Sn2S3 (tin sesquisulfide), neutral tin-on-sulfur antisite (Sn_S) (3-fold site) in a sheet, simulation box of 30 atoms by DFT (r2SCAN) -> calculated gap between filled and empty levels 0.224 eV
Ti3IrO (Cmcm), (110) surface, 5.7 Å film by r2SCAN+rVV10 -> density of states within about 0.4 eV of the Fermi level 0.646 states/eV per atom
Pd3Ag2Al (C2/m) by AM05 -> density of states within about 0.4 eV of the Fermi level 0.266 states/eV per atom
KLiMgO2 (C2/m), neutral lithium-on-potassium antisite (Li_K), 30-atom host supercell, chemical potentials taken from the elemental phases by DFT-PBEsol -> formation energy -0.11 eV